Computed values

Compound; Symmetry; Functional; Result
BaFeK₂O₄; I-4, tetragonal; r2SCAN+U shifted to the HSE06 gap; "ordinary refractive index at 589 nm 2.02; n (E ∥ c, λ = 589 nm) 1.76"
C18H12N2S2; C2; r2SCAN+rVV10 shifted to the HSE06 gap; "real part of the refractive index at 589 nm with the electric field 53° off the a axis 1.87; n (E ∥ b, λ = 589 nm) 2.00; refractive index at 28° from [001] at a wavelength of 589 nm 2.03"
Bi₇LaO₂₄Ti₆; P1, triclinic; r2SCAN shifted to the HSE06 gap + SOC; "refractive index at 41° from [001] at a wavelength of 589 nm 2.44; n(589 nm) at 31° from the b axis 2.46; real part of the refractive index at 589 nm with the electric field 5° off the a axis 2.51"
NaScAt4; P2/m; r2SCAN shifted to the HSE06 gap + SOC; "n (E ∥ b, λ = 589 nm) 2.48; real part of the refractive index at 589 nm with the electric field 40° off the a axis 2.57; refractive index at 41° from [001] at a wavelength of 589 nm 2.82"
BiO₅VZn; P2₁/c, monoclinic; r2SCAN shifted to the HSE06 gap; "refractive index at 589 nm nearly normal to the bc plane 2.18; refractive index at 3° from [001] at a wavelength of 589 nm 2.23; n (E ∥ b, λ = 589 nm) 2.26"
FrTl(SO4)2; R-3; r2SCAN shifted to the HSE06 gap; "ordinary refractive index at 589 nm 1.71; n (E ∥ c, λ = 589 nm) 1.74"
S₈TlV₅; Cm, monoclinic; r2SCAN shifted to the HSE06 gap; "n (E ∥ b, λ = 589 nm) 3.08; refractive index at 22° from [001] at a wavelength of 589 nm 3.33; real part of the refractive index at 589 nm with the electric field 37° off the a axis 3.73"
C₁₄H₁₄O₂Se; P-1, triclinic; r2SCAN+rVV10 shifted to the HSE06 gap; "refractive index at 36° from [001] at a wavelength of 589 nm 1.61; real part of the refractive index at 589 nm with the electric field 35° off the a axis 1.88; n(589 nm) at 16° from the b axis 2.17"